Computed values

Compound & Symmetry & Case & Functional & Result \\
\hline
tetragonal ordered PbSe$_{0.8}$Te$_{0.2}$ (001) surface & I4/mmm, no. 139 & 15.4 Å thick layer & PBEsol & EA 4.1 eV \\
MgZr5In6 & P-1 & Sc substituting for Zr (next to 8 In, 1 Mg and 3 Zr), 1 in 10 & SevenNet-0 (machine-learned potential) & substitution energy -0.5 eV \\
tetragonal ScZrSi (100) surface & P4/nmm, no. 129 & 8.0 Å thick layer & r²SCAN & average nearest-neighbor distance ⟨d$_{NN}$⟩ 2.740 Å; vertical distance between the film's topmost and bottommost nuclei 6.302 Å; smallest interatomic separation 2.710 Å \\
Ag8Cu & P-3m1 & neutral Cu vacancy, 36-atom cell, Ag-rich & PBEsol & ΔE$_{f}$ 1.1 eV \\